Computed values

revPBE+D3(BJ) gives InAlSe3 in P63/mmc a formation energy of -0.5 eV/atom.

PBE gives tetragonal Be8Mn4Pd in I4/mmm, No. 139 a formation energy of 0.1 eV/atom.

r2SCAN gives orthorhombic CsRbSnBrI5 in Imm2, No. 44 a formation energy of -1.3 eV/atom.

PBE predicts that rhombohedral LuAlO3 (LuAP) in R3c, No. 161 (remark: doubtful: it includes the strain energy of another functional's geometry) has a formation energy of -3.3 eV/atom.

revPBE predicts that YScInN3 in P3m1 (remark: doubtful: it includes the strain energy of another functional's geometry) has a formation energy of -1.1 eV/atom.

PBE predicts that Ti10CoHg6 in P-31m has a formation energy of 0.0 eV/atom.

PET-OMAD-S (machine-learned potential) predicts that trigonal ZrSi7C4Ge4 in P3m1, No. 156 has a formation energy of 0.2 eV/atom.

r2SCAN predicts that rhombohedral Al2PAs in R3m, No. 160 has a formation energy of -0.7 eV/atom.

PET-OMat-S (machine-learned potential) gives Cs3BiSbCl9 in P3m1 a formation energy of -1.6 eV/atom.

Experimentally, CuGaTe2 (I-42d) has a formation enthalpy of -168.2 kJ/mol, or -0.4358 eV/atom. PET-OMAD-S (machine-learned potential) gives rhombohedral CuGaTe2 (copper gallium telluride) in R-3m, No. 166 a formation energy of -0.1 eV/atom.

PBEsol gives BaPbW2O8 in I-4 a formation energy of -2.3 eV/atom.

PBE gives orthorhombic Rb2InMnP2 in Cmce, No. 64 a formation energy of -0.3 eV/atom.